Computed values

crystal, case, method, remark, result
the reaction Rh(CH2CHCHCH2)(Cp)* → Rh(CH2CHCHCH2)* + (Cp)* on Rh(111) precovered with 7.6 CO per nm², 1.57 nm² cell, optB88-vdW//rev-vdW-DF2, the same calculation in rev-vdW-DF2 missed its lab check on clean surfaces' barriers; the top lies below the separated reactants or products, "energy of the activated complex relative to the reactant in the gas phase -2.48 eV; coverage-induced shift of the transition-state energy from its clean-surface value, both relative to the gas phase 0.34 eV"
reaction AlI3* → AlI2* + I* on Al-terminated γ-TiAl(110) precovered with 17.5 F per nm², 1.37 nm² surface supercell, RPBE//rev-vdW-DF2, "the layer has a lower arrangement that the search missed; the surface itself rearranges; the layer rearranges into a lower form than its reference; the search may have missed a lower arrangement of the layer; may include a further rebuilding of the surface; the path may rise further; any barrier to entering the layer is left out; only an estimate, as no saddle converged", energy of the activated complex relative to the reactant in the gas phase 0.21 eV
reaction AlI3* → AlI2* + I* on Al-terminated θ-CuAl2(001) precovered with 2.2 Me-amd per nm², "1.83 nm² cell, Me-amd: N,N'-dimethylacetamidinate", rev-vdW-DF2, "this method missed its lab check on clean surfaces' barriers; the layer has a lower arrangement that the search missed; the layer rearranges into a higher form than its reference, and a lower one may exist", energy of the activated complex relative to the reactant in the gas phase -2.13 eV
reaction MoCp(CO)2(NO)* → Mo(CO)2(NO)* + (Cp)* on Mo(110) precovered with 4.6 NH per nm², 1.75 nm² surface supercell, r2SCAN+rVV10//rev-vdW-DF2, "the same calculation in rev-vdW-DF2 missed its lab check on clean surfaces' barriers; the barrier may be far too high, as the path may not begin at the reactant's lowest pose; DFT didn't follow the whole path", energy of the activated complex relative to the reactant in the gas phase -3.19 eV
Ir(acac)(CO)₂_ad → Ir(CH₃C(O)CC(CH₃)O)(CO)₂_ad + H_ad on iridium (211) bearing 4.4 preadsorbed Al per nm², "1.82 nm² cell, acac: acetylacetonate", rev-vdW-DF2, "this method missed its lab check on clean surfaces' barriers; only an estimate, as no saddle converged", "energy of the activated complex relative to the reactant in the gas phase -3.78 eV; coverage-induced shift of the transition-state energy from its clean-surface value, both relative to the gas phase -0.46 eV"
reaction SiCl3N(C(CH3)(NCH3))(CH3)* → Me-amd* + SiCl3* on Sc/Si-terminated ScSi(010) (axes c < a < b), "Me-amd: N,N'-dimethylacetamidinate", r2SCAN+rVV10//rev-vdW-DF2, "the same calculation in rev-vdW-DF2 missed its lab check; only an estimate, as no saddle converged; a reactant or product has no intact minimum", energy of the activated complex relative to the reactant in the gas phase -1.46 eV
the reaction CoH(PF3)4* → Co(PF3)4* + H* on Co/Si-terminated CoSi(100) precovered with 20.5 Co per nm², 1.56 nm² cell, rev-vdW-DF2, this method missed its lab check on clean surfaces' barriers, energy of the activated complex relative to the reactant in the gas phase -0.54 eV
elementary step CH₃CH(CH₃)OH(ad) → CH₃CH(CH₂)OH(ad) + H(ad) on acac-modified Ru(0001) (ligand density 2.5 nm⁻²), "1.59 nm² cell, acac: acetylacetonate", rev-vdW-DF2, this method missed its lab check on clean surfaces' barriers; any barrier to entering the layer is left out, energy of the activated complex relative to the reactant in the gas phase 0.06 eV
"SiH₃Cl(ads) → SiH₂Cl(ads) + H(ads) on TiSi₂(111) (C54 phase, Si termination, Br precoverage 8.8 nm⁻²)", 1.36 nm² surface supercell, rev-vdW-DF2, "this method missed its lab check on clean surfaces' barriers; the layer has a lower arrangement that the search missed; the barrier may be too high, as the path starts above the reactants' lowest state; the surface itself rearranges; counts from the reactant's rearranged layer; the top may be too high, as its layer is in a higher form than the reactant's; the search may have missed a lower arrangement of the layer; may include a further rebuilding of the surface; the layer is metastable", energy of the activated complex relative to the reactant in the gas phase 1.54 eV
Al(CH₃)₂Cl* dissociation to Al(CH₃)₂* + Cl* on the (110) face of Al-terminated Al₃Ta carrying 8.6 CH₃O per nm², 1.4 nm² surface supercell, rev-vdW-DF2, "this method missed its lab check on clean surfaces' barriers; the layer has a lower arrangement that the search missed; the saddle has no imaginary mode on a rigid slab; the surface itself rearranges; the layer rearranges into a higher form than its reference, and a lower one may exist", energy of the activated complex relative to the reactant in the gas phase 1.56 eV
AlCl₃(ad) → AlCl₂(ad) + Cl(ad) on Al/Ir-terminated IrAl(110) precovered with 15.6 × 10¹⁴ Ir atoms/cm², 1.02 nm² surface supercell, r2SCAN+rVV10//rev-vdW-DF2, the same calculation in rev-vdW-DF2 missed its lab check on clean surfaces' barriers, energy of the activated complex relative to the reactant in the gas phase -2.28 eV
reaction ScCp2Cl* → Sc(cyclo[CCHCHCHCH])CpCl* + H* on Al/Sc-terminated Al3Sc(111) precovered with 10.3 H per nm², 2.03 nm² surface supercell, rev-vdW-DF2, this method missed its lab check on clean surfaces' barriers; any barrier to entering the layer is left out, energy of the activated complex relative to the reactant in the gas phase 0.07 eV
elementary step NbF₅* → NbF₄* + F* on the Si termination of NbSi₂(101̄2) at 7.8 nm⁻² Cl precoverage, 1.53 nm² surface supercell, optB88-vdW//rev-vdW-DF2, the same calculation in rev-vdW-DF2 missed its lab check on clean surfaces' barriers; the layer has a lower arrangement that the search missed; the surface itself rearranges; counts from the reactant's rearranged layer; any barrier to entering the layer is left out, energy of the activated complex relative to the reactant in the gas phase -0.07 eV
elementary reaction MoCl₄* → MoCl₃* + Cl* on Si-terminated MoSi₂(112) (tetragonal phase) at a preadsorbed Si coverage of 16.9 nm⁻², 1.24 nm² surface supercell, rev-vdW-DF2, "this method missed its lab check on clean surfaces' barriers; the layer has a lower arrangement that the search missed; the surface itself rearranges; counts from the reactant's rearranged layer; the barrier may be too low, as DFT didn't follow the whole path", energy of the activated complex relative to the reactant in the gas phase -2.62 eV
reaction AlH3(N(CH3)3)* → AlH3* + N(CH3)3* on Al-terminated Al3Ti(110) precovered with 15.0 F per nm², 1.4 nm² surface supercell, r2SCAN+rVV10//rev-vdW-DF2, the same calculation in rev-vdW-DF2 missed its lab check on clean surfaces' barriers; the surface itself rearranges; counts from the reactant's rearranged layer; may include a further rebuilding of the surface, energy of the activated complex relative to the reactant in the gas phase 0.74 eV
elementary step WCl₅* → WCl₄* + Cl* on the Si termination of tetragonal WSi₂(112) at 5.6 nm⁻² I precoverage, 1.24 nm² surface supercell, rev-vdW-DF2, "this method missed its lab check on clean surfaces' barriers; the layer has a lower arrangement that the search missed; the surface itself rearranges; the layer rearranges into a higher form than its reference, and a lower one may exist; may include a further rebuilding of the surface; any barrier to entering the layer is left out", energy of the activated complex relative to the reactant in the gas phase -0.30 eV
reaction Ru(tmm)(CO)3* → Ru(CO)3* + tmm* on Al-terminated RuAl(100) precovered with 6.2 CH3 per nm², "1.61 nm² cell, tmm: trimethylenemethane", RPBE//rev-vdW-DF2, a lower path may have been missed; DFT didn't follow the whole path; the saddle is mainly another motion than the bond's breaking, energy of the activated complex relative to the reactant in the gas phase 3.85 eV
reaction NiCp(NO)* → Ni(Cp)* + NO* on Al/Ni-terminated NiAl(110) precovered with 4.3 C2H5 per nm², 0.94 nm² surface supercell, r2SCAN+rVV10//rev-vdW-DF2, "the same calculation in rev-vdW-DF2 missed its lab check on clean surfaces' barriers; the barrier may be too high, as the path starts above the reactants' lowest state; the layer rearranges into a higher form than its reference, and a lower one may exist", "energy of the activated complex relative to the reactant in the gas phase -1.53 eV; coverage-induced shift of the transition-state energy from its clean-surface value, both relative to the gas phase 0.34 eV"
elementary step MoO₂Cl₂* → MoOCl₂* + O* on the Si termination of Mo₃Si(110) at 7.4 nm⁻² Cl precoverage, 1.35 nm² surface supercell, optB88-vdW//rev-vdW-DF2, "the same calculation in rev-vdW-DF2 missed its lab check on clean surfaces' barriers; the layer rearranges into a higher form than its reference, and a lower one may exist; any barrier to entering the layer is left out", energy of the activated complex relative to the reactant in the gas phase -0.55 eV
reaction Ni(iPr-amd)2* → Ni(iPr-amd)* + iPr-amd* on Ni/Si-terminated NiSi(111) precovered with 3.9 CH3 per nm², "1.54 nm² cell, iPr-amd: N,N'-diisopropylacetamidinate", optB88-vdW//rev-vdW-DF2, "the same calculation in rev-vdW-DF2 missed its lab check on clean surfaces' barriers; the surface itself rearranges; the layer rearranges into a higher form than its reference, and a lower one may exist; a lower path may have been missed; any barrier to entering the layer is left out", energy of the activated complex relative to the reactant in the gas phase -1.17 eV
elementary step TaF₅* → TaF₄* + F* on the Si termination of TaSi₂(101̄2) at 6.5 nm⁻² I precoverage, 1.53 nm² surface supercell, optB88-vdW//rev-vdW-DF2, the same calculation in rev-vdW-DF2 missed its lab check on clean surfaces' barriers; the search may have missed a lower arrangement of the layer, energy of the activated complex relative to the reactant in the gas phase 0.86 eV
"surface reaction Si₃H₈* → SiH₃SiH₂SiH₂* + H* over MnP-structured RhSi(011), Si-terminated, axes b < a < c, with a preadsorbed F density of 10.1 per nm²", 1.58 nm² surface supercell, optB88-vdW//rev-vdW-DF2, "the same calculation in rev-vdW-DF2 missed its lab check on clean surfaces' barriers; the layer has a lower arrangement that the search missed; the surface itself rearranges; counts from the reactant's rearranged layer; may include a further rebuilding of the surface; a lower path, on which other bonds change too, may exist; the barrier may be too low, as DFT didn't follow the whole path; any barrier to entering the layer is left out; DFT didn't follow the whole path", energy of the activated complex relative to the reactant in the gas phase -0.82 eV
SiF₃N(CH₃)₂(ads) → N(CH₃)₂(ads) + SiF₃(ads) on Mo₅Si₃(110) with Si termination, -, RPBE//rev-vdW-DF2, DFT didn't follow the whole path, energy of the activated complex relative to the reactant in the gas phase 0.84 eV
reaction Ni(CH2CHCH2)(Cp)* → Ni(cyclo[CCHCHCHCH])(CH2CHCH2)* + H* on Si-terminated NiSi2(111) precovered with 5.2 CH2CHCH2 per nm², 1.15 nm² surface supercell, rev-vdW-DF2, this method missed its lab check on clean surfaces' barriers; the layer has a lower arrangement that the search missed; the saddle has no imaginary mode on a rigid slab; the surface itself rearranges; counts from the reactant's rearranged layer; the search may have missed a lower arrangement of the layer; a lower path may have been missed, energy of the activated complex relative to the reactant in the gas phase 2.08 eV
surface reaction Ni(CH₂CHCH₂)₂* → Ni(CH₂CHCH₂)(CH₂CHCH)* + H* on nickel-terminated δ-Ni₂Si(100) (axes b < a < c) precovered with 4.8 iodine atoms/nm², 1.05 nm² surface supercell, RPBE//rev-vdW-DF2, -, energy of the activated complex relative to the reactant in the gas phase 2.40 eV
reaction SiH₄* → SiH₃* + H* on Si-terminated PtSi(011) (axes b < a < c) precovered with 10.1 F per nm², 1.58 nm² surface supercell, rev-vdW-DF2, "this method missed its lab check on clean surfaces' barriers; the layer has a lower arrangement that the search missed; the surface itself rearranges; counts from the reactant's rearranged layer; the top may be too high, as its layer is in a higher form than the reactant's; may include a further rebuilding of the surface; the barrier may be too low, as DFT didn't follow the whole path", energy of the activated complex relative to the reactant in the gas phase 0.71 eV